Simulation summary

Q: What does optB88-vdW give for As2 Ti1 W1 in Imm2 (+0.5% equibiaxial strain in (010))?
A: The lowest zone-center optical phonon frequency (negative if imaginary) is 130.9 cm-1.

Task: estimate the PBE result for Ba2 I1 N1 in R-3m.
Answer: CBM effective mass 0.57 m0

Task: estimate the revPBE result for HfTiCN in R3m (remark: doubtful: it includes the strain energy of another functional's geometry).
Answer: E_f -1.4 eV per atom

Q: What does r2SCAN give for Co1 Ni9 Pt2 in P4/mmm?
A: The net spin moment is 0.8 Bohr magnetons per atom.

Q: What does PBE give for Hf1 Pt3 Si4 in Pm (+0.8% uniaxial deformation along [100])?
A: The electronic DOS in a window of about ±0.2 eV centered on the Fermi energy is 0.505 states/eV per atom, the strain energy is 0.405 meV/atom and the uniaxial stress (tension positive) is 1.004 GPa.

Task: estimate the GFN1-xTB (tight binding) result for C4 Mo1 Si3 in P3m1.
Answer: V/N 12 Å³ per atom

Task: estimate the PBEsol result for Hf1 O6 Pb1 Sr2 in I4/m.
Answer: E_f -2.6 eV per atom

Task: estimate the PBEsol result for Co1 Fe2 Ni1 in Pmmm.
Answer: cell parameter a 2.486 angstrom, b lattice parameter 3.496 angstrom, lattice parameter c 5.008 angstrom, mass density 8.748 g/cm3, nearest-neighbor distance averaged over all atoms 2.482 angstrom and shortest bond length from Co to its first coordination sphere 2.481 angstrom